{"formula": "AlSc", "sg": "No. 221", "case": "Ag diffusing by the vacancy mechanism, substituting for Sc, as a complex with a vacant Sc site", "xc": "r2SCAN", "QTAIM charge of Ag in the ground-state configuration [e]": -1.24, "m_Ag, lowest-energy state [μB]": 0, "ground-state relaxation volume [Å^3]": -15.3, "d_min(Ag-Al) in the lowest-energy configuration [Å]": 2.77, "d_min(Ag-Sc) in the lowest-energy configuration [Å]": 3.28}
{"formula": "niobium disilicide (NbSi2)", "sg": "No. 180", "case": "Ag diffusing by the vacancy mechanism, substituting for Si, as a complex with a vacant Si site", "xc": "r2SCAN", "net Bader charge of the Ag atom in the transition state [e]": -0.51, "magnetic moment of Ag at the transition state [μB]": 0, "relaxation volume ΔV_rel at the transition state [Å^3]": 7.3, "shortest Ag-Si interatomic distance at the saddle point [Å]": 2.58, "shortest Ag-Nb interatomic distance at the saddle point [Å]": 2.72}